Calculated properties

* BiMn3Rh4 (space group R-3m, No. 166): PBE energy of formation -0.1 eV per atom
* ReSiZr (space group I4/mmm, No. 139): PBE energy of formation -0.6 eV per atom
* NiInF3 (space group Pm-3m): r2SCAN+U energy of formation -2.1 eV per atom
* C3FRb (space group R-3m, No. 166): r2SCAN+rVV10 energy of formation -1.1 eV per atom
* Ag2HgS4Sn (space group I-42m, No. 121): r2SCAN+rVV10 energy of formation -0.3 eV per atom
* Fe4NaS2 (space group P42/mnm, No. 136): r²SCAN energy of formation -0.3 eV per atom
* PtSnBr6 (space group R-3): vdW-DF-cx energy of formation -0.4 eV per atom
* Ag2Br4Fe (space group Pmn21, No. 31): r2SCAN+U+rVV10 energy of formation -0.5 eV per atom
* CuLi3S2 (space group Ibam, No. 72): r2SCAN+rVV10 energy of formation -1.2 eV per atom
* BaBeSi2Te6 (space group P1, No. 1): r²SCAN energy of formation -0.6 eV per atom
* KCoIO6 (space group P312): r2SCAN+U energy of formation -0.9 eV per atom
* Co2SnU2 (space group Pbam, No. 55): r²SCAN energy of formation -0.1 eV per atom
* Ba2O6SbTl (space group Fm-3m, No. 225): PBE energy of formation -1.8 eV per atom
* HfNi4Ir (space group F-43m): r²SCAN energy of formation -0.4 eV per atom
* Br2MoO2 (space group Cc, No. 9): vdW-DF3-opt2 energy of formation -1.4 eV per atom [observed: Br2MoO2 (phase not stated): formation enthalpy = -150.4 kcal/mol (298 K)]
* Bi2CsF7 (space group P-3m1, No. 164): r²SCAN energy of formation -2.6 eV per atom